With rev-vdW-DF2, we obtain for a 5-layer stack of WSe2 in AbA CaC BcB CaC AcA stacking (sites lettered from the bottom, anions in capitals) (remark: not checked against measurements) a VB edge position relative to E_vac on the upper side of -5.101 eV and a conduction band minimum relative to the top vacuum level of -4.047 eV.
Calculations on a 5-layer stack of WS2 in AbA CaC BcB CaC AbA stacking (anion positions in capital letters, lowest atomic plane first) with rev-vdW-DF2 with spin-orbit coupling (remark: not checked against measurements) yield a Γ-point valence band edge referenced to the upper vacuum level of -5.423 eV, a share of the VBM partial charge density in layer 1 from the bottom of 8 %, a share of the VBM partial charge density in layer 2 from the bottom of 27 %, a share of the VBM partial charge density in layer 3 from the bottom of 30 %, a share of the VBM partial charge density in layer 4 from the bottom of 27 % and a share of the VBM partial charge density in layer 5 from the bottom of 8 %.
With rev-vdW-DF2 with spin-orbit coupling, we obtain for a 4-layer stack of BN in Ab Ba Ab Ba stacking (anion positions in capital letters, lowest atomic plane first) (remark: not checked against measurements) an E_VBM relative to the top-surface vacuum level, at k = Γ + 0.93(K − Γ) of -6.026 eV, a share of the VBM partial charge density in layer 1 from the bottom of 18 %, a share of the VBM partial charge density in layer 2 from the bottom of 32 %, a share of the VBM partial charge density in layer 3 from the bottom of 32 %, a share of the VBM partial charge density in layer 4 from the bottom of 18 % and a conduction band minimum at M relative to the top vacuum level of -1.778 eV.
Calculations on a 5-layer stack of MoS2 in AbA BcB CaC BcB CaC stacking (anion positions in capital letters, lowest atomic plane first) with rev-vdW-DF2 (remark: not checked against measurements) yield a VB edge position relative to E_vac on the upper side of -5.559 eV and a conduction band minimum relative to the top vacuum level of -4.618 eV.
Calculations on a bilayer of α-In2Se3 (fourfold side up) on α-In2Se3 (fourfold side down) in AbBcA BaCcB stacking (at +4% biaxial strain, sites lettered from the bottom, anions in capitals) with HSE06 on r2SCAN+rVV10 geometries (remark: not checked against measurements) yield an E_VBM relative to the top-surface vacuum level, at k = Γ + 0.44(K − Γ) of -5.539 eV, a share of the VBM partial charge density in layer 1 from the bottom of 50 %, a share of the VBM partial charge density in layer 2 from the bottom of 50 %, a conduction band minimum at Γ relative to the top vacuum level of -4.631 eV, a projected weight of the lowest-energy conduction band state on layer 1 from the bottom of 52 % and a projected weight of the lowest-energy conduction band state on layer 2 from the bottom of 48 %.